Simulation summary

compound	symmetry	system	functional	directionally averaged κL at 300 K from the r2SCAN phonon BTE with one element's mass altered [W/m·K]	phonon thermal conductivity κph in the highest-κ direction at 300 K, from the Boltzmann equation with r2SCAN and a modified mass for one element [W/m·K]	lowest directional κL at 300 K (r2SCAN, phonon BTE, mass of one element altered) [W/m·K]	ratio of κph along the most conductive direction to that along the least conductive at 300 K with one element assigned a different mass (Boltzmann transport, r²SCAN meta-GGA)	κ_lat (avg., isotopically pure, 300 K, r2SCAN-BTE, mass of one element modified) [W/m·K]	mean fractional linewidth ⟨Γ/ω⟩ at T = 300 K from the phonon BTE (r2SCAN, one element assigned a different mass) [%]
tetragonal GaAlP2	P-4m2	temperature: 300, mass of: Al, mass: 69.7	Boltzmann equation in r2SCAN, with Al's mass set to 69.7	104.90	104.99	104.73	1.00	110.36	0.62
ZnSiAsP	I212121	temperature: 300, mass of: As, mass: 31.0	Boltzmann equation in r2SCAN, with As's mass set to 31	22.75	23.81	22.20	1.07	23.45	0.74
MgHgTe2	I-42d	temperature: 300, mass of: Hg, mass: 111.3	Boltzmann equation in r2SCAN+rVV10, with Hg's mass set to 111.3	0.97	0.98	0.96	1.03	0.98	3.99
MgZn2Se3	Imm2	temperature: 300, mass of: Se, mass: 45.9	Boltzmann equation in r2SCAN+rVV10, with Se's mass set to 45.9	12.68	14.20	11.82	1.20	13.08	1.38